DFT results

Co₃NaO₆ (space group Cmcm)
functional: r²SCAN
largest atomic moment: 0.90 μB
magnetisation: 0.00 T
size of the spin polarisation at Fermi level: 0.0 %
lead of parallel spins over the best other order: -15 meV per magnetic atom

VTiO₃ (space group R3c)
functional: r2SCAN+rVV10
energy of formation: -3.04 eV per atom

CsTiTe2 (space group C2/c)
functional: r²SCAN
remark: the magnetic order is undecided
largest atomic moment: 0.90 μB
magnetisation: 0.07 T
lead of parallel spins over the best other order: 0.0 meV per magnetic atom

Yb₂CaI₆ (space group P4₂/m)
functional: r²SCAN
density: 3.64 g/cm³
energy above competing phases: 25 meV/atom
cohesive energy: 3.29 eV/atom